Simulation summary

| Formula | System | Method | Remark | Initial-state Cd 3d BE shift vs. pristine bulk (one atom, 1.4 Å from defect center) [eV] | Mean initial-state Te 3d binding energy shift of 2 atoms at 3.2 Å from the defect centre, relative to the pristine crystal [eV] | Initial-state Cd 3d BE shift vs. pristine bulk (one atom, 4.0 Å from defect center) [eV] | Mean initial-state Cd 3d binding energy shift of 2 atoms at 4.4 Å from the defect centre, relative to the pristine crystal [eV] | Mean initial-state Te 3d binding energy shift of 2 atoms at 4.7 Å from the defect centre, relative to the pristine crystal [eV] | Mean initial-state Cd 3d binding energy shift of 2 atoms at 4.9 Å from the defect centre, relative to the pristine crystal [eV] |
|---|---|---|---|---|---|---|---|---|---|
| CdTe | missing tellurium atom neighboring a missing tellurium atom (VTe–VTe), charge +2 | r²SCAN | such values missed their lab check, which had only other elements | 0.18 | 0.27 | 0.22 | 0.85 | 0.76 | 0.91 |